DFT results

Q: What does optB86b-vdW give for hcp Cd?
A: The DOS within ~0.2 eV of EF is 0.245 states/eV per atom, the mean carrier speed at the Fermi energy is 13.26 10⁵ m/s, the Drude plasma energy ħω_p averaged over directions is 7.850 eV, the intraband plasma frequency ωp (E ∥ ab) is 7.641 eV, the ωp ∥ c is 8.251 eV and the ρ × λ (directional average) is 12.36 10⁻¹⁶ Ω m².

Task: estimate the LAK result for monoclinic SnMoS4 (space group No. 6).
Answer: DOS within ~0.2 eV of EF 0.271 states/eV per atom

Task: estimate the SG4 result for orthorhombic ScSi2 (space group No. 63).
Answer: DOS within ~0.2 eV of EF 0.358 states/eV per atom

Q: What does WC give for rhombohedral Hf2V3Cu (space group No. 166)?
A: The DOS within ~0.2 eV of EF is 1.109 states/eV per atom.

Task: estimate the hybrid DFT (HSE06) result for trigonal Hf3VP4 (space group No. 156) (in the Hf3TiP4 lattice).
Answer: DOS within ~0.2 eV of EF 0.269 states/eV per atom, degree of spin polarisation around EF -3.45 % and maximum atom-resolved spin moment 2.129 Bohr magnetons

Q: What does MS-B86bl give for monoclinic Nb2V2CN3 (space group No. 6)?
A: The DOS within ~0.2 eV of EF is 0.500 states/eV per atom.

Task: estimate the optB88-vdW result for tetragonal Ba2IrO4 (space group No. 139) (uniaxially strained by -1.5% along [110]).
Answer: DOS within ~0.2 eV of EF 0.554 states/eV per atom, strain energy per atom 1.863 meV/atom and uniaxial stress (tension positive) -2.724 GPa

Task: estimate the DFT (r2SCAN) result for orthorhombic BaInZn2Ge (space group No. 44).
Answer: DOS within ~0.2 eV of EF 0.243 states/eV per atom, Drude plasma energy ħω_p averaged over directions 3.874 eV and ρ × λ (directional average) 26.52 10⁻¹⁶ Ω m²